Computed values

formula & system & functional & remark & binding energy E$_{b}$ of the molybdenum 3d5/2 level with respect to the Fermi energy after calibration to one experimental line [eV] & molybdenum 3d5/2 core-electron binding energy shift (ΔCEBE) from the same level in the substrate [eV] \\
\hline
clean Mo(110) & surface Mo atom (bonded to 10 Mo, and to Cl and Sn of the adsorbate; 0.1 Å above the adsorbate-free surface's top heavy atom; one of 3 alike) beside reacted SnCl4 (split into Sn (on Mo) and 4 × Cl (on Mo)), θ = 0.89 nm⁻² & RPBE ΔSCF on r²SCAN+rVV10 geometries & its lab check passed, but had no case like this; other products may be lower & 227.80 & -0.09 \\